formula  case  theory  remark  stable charge with the Fermi level at the VBM of bixbyite In2O3 [e]  stable charge with the Fermi level at the CBM of bixbyite In2O3 [e]
interstitial oxygen close to the interface of amorphous Al₂O₃ with the (001) face of In₂O₃ in the bixbyite structure  distance to interface 2 = 0.4 Å, in a-Al₂O₃, local coordination 2 Al + 1 In at q = +2, 4 Al at q = -2  HSE06  one site in one model; shallow levels aren't counted; the defect moves or rebonds away from this site; its depth differs with its charge; a lower state of another sort isn't counted  2  -2